First-principles data

We ran MACE-MPA-0+D3(BJ) (machine-learned potential) on Ba3MgCd2O6 (space group C2) and found that its V/N is 18.9 Å3/atom.
We ran EAM (force field) on Mg2Pb3 (space group R-3m) (+2.4% shear strain between [0001] and [11-20]) (remark: doubtful: it relaxed to a cell whose proportions differ from the given one's by over 8%; without LO-TO splitting) and found that its highest Γ-point phonon frequency is 188 1/cm.
We ran PBEsol on MgNbZn2 (space group Fm-3m) and found that its formation energy from the elements is 0.12 eV per atom.
When Ga2SeTe2 (space group Imm2) is calculated with r2SCAN (remark: without LO-TO splitting), the highest Γ-point phonon frequency is 265 1/cm.